Simulation summary

| compound | space group | system | method | remark | surface energy σ [J m-2] |
|---|---|---|---|---|---|
| HfZn₈(110) surface | I4/mmm, no. 139 | 11.7 Å film | optB86b-vdW | doubtful: it includes the strain energy of another functional's geometry | 1.14 |
| TiMoAl₂(010) surface | Imm2, no. 44 | 12.6 Å film | HSE03 | doubtful: it includes the strain energy of another functional's geometry | 1.97 |
| Au₄Ag(110) surface | C2/m, no. 12 | 6.9 Å film | r2SCAN | - | 1.14 |
| In₄PAs₃(100) surface | Pmn2₁, no. 31 | 4.3 Å film | r²SCAN+D3(BJ)-ATM+SOC | doubtful: it includes the strain energy of another functional's geometry | 0.60 |
| ScTeSe(010) surface | Cmcm, no. 63 | 14.5 Å film | PBEsol | - | 0.56 |
| Rh₂Co₃Ni(11-20) surface | P3m1, no. 156 | 6.4 Å film | vdW-DF-cx | doubtful: it includes the strain energy of another functional's geometry | 3.08 |
| SrTiO₃(11-20) surface | R-3, no. 148 | 5.4 Å film | HSE06 | - | 0.58 |
| Ni3Al2 | Fdd2 | (100) surface, 8.4 Å film | r²SCAN+rVV10 | - | 2.33 |
| Pb₂SnSe₃(010) surface | Cmmm, no. 65 | 9.1 Å film | r²SCAN+rVV10 | doubtful: it includes the strain energy of another functional's geometry | 0.41 |
| La₃Pd₆Zn₂Al(10-10) surface | P-3m1, no. 164 | 4.9 Å film | HSE06 | doubtful: it includes the strain energy of another functional's geometry | 1.01 |
| CaYPt₄Sn₂(11-20) surface | P-6m2, no. 187 | 6.8 Å film | r2SCAN | - | 1.17 |
| Ti₃Co₅Al₂(110) surface | P4/mmm, no. 123 | 8.2 Å film | PBEsol | - | 2.01 |